Computed values

rhombohedral lanthanum aluminate, aluminum-site germanium
functional: DFT-r2SCAN
remark: this charge state isn't settled
r_min(Ge–O), charge state q = 0: 2.00 angstrom
germanium displacement from the lattice site in the 0 charge state: 0.01 angstrom